First-principles data

compound & symmetry & system & functional & remark & equilibrium activation energy for diffusion by the Mo vacancy mechanism, relative to its most stable site (Mo-rich limit) [eV] & equilibrium E$_{a}$ for Mo-vacancy-assisted diffusion from the ground-state site, P-rich [eV] \\
\hline
molybdenum phosphide & P$\bar{6}$m2 & Au impurity, rich limits from the elemental reference phases or the onset of spontaneous vacancy formation, neglecting secondary compound phases & RPBE on r2SCAN geometries & the same calculation in r2SCAN missed its lab check; this route is in doubt & 6.85 & 4.21 \\